Simulation summary

## the gas-phase dissociative electron attachment e⁻ + MgH(NMe2) → Mg(NMe2) + H⁻
ωB97M-V//ωB97X-D3(BJ) results
remark: not checked against measurements
E_th (thermochemical, 0 K): 2.31 eV

## the gas-phase dissociative ionization e⁻ + Pt(CO)2(NCMe) → Pt(CO)(NCMe) + CO⁺ + 2 e⁻, NCMe: acetonitrile
PBE0-D3(BJ)//ωB97X-D3(BJ) results
remark: not checked against measurements
E_th (thermochemical, 0 K): 14.76 eV

## reaction PtH2(g) + e⁻ → PtH(g) + H⁻(g)
CCSD(T)//ωB97X-D3(BJ) results
remark: not checked against measurements; includes a large, rough spin-orbit shift
E_th (thermochemical, 0 K): 2.41 eV

## appearance of F⁺ from gaseous CFClBr under electron impact (co-products: CClBr + 2 e⁻)
CCSD(T)//ωB97X-D3(BJ) results
remark: not checked against measurements
E_th (thermochemical, 0 K): 21.42 eV